Simulation summary

underdense amorphous InGaZnO₄ of density 5.24 g/cm³, O atom (neighbours Zn at 1.85 Å (which has 4 O), Zn at 1.96 Å (4 O), In at 2.04 Å (5 O)), quenched sample no. 4, free of defects, convolved with a 1 eV broadening function, energies calibrated on the observed peak of ZnO / r²SCAN with half a core hole (remark: such values missed their lab check; a learned potential made the glass) / E_onset (O K-edge, σ = 0.25 Mb): 531.26 eV / centroid energy of the O K-edge absorption spectrum between 528 and 548 eV: 539.06 eV / energy of the 1st of 3 peaks in the oxygen K-edge X-ray absorption spectrum: 535.5 eV / E_peak (O K-edge XAS, 2nd of 3 peaks): 540.3 eV / O K-edge absorption peak energy (3rd of 3 peaks): 544.4 eV